gaseous HfCl3(acac)⁻, doublet, anion of: (acetylacetonato)trichlorohafnium; ωB97X-D3(BJ); shortest central atom–ligand distance d(Hf–Cl): 2.414 angstrom; maximum Hf–Cl distance (central atom to ligand): 2.465 angstrom; shortest central atom–ligand distance d(Hf–O): 1.981 angstrom; maximum Hf–O distance (central atom to ligand): 2.004 angstrom; min ∠Cl-Hf-Cl: 92 degrees; largest ∠Cl–Hf–Cl: 119 degrees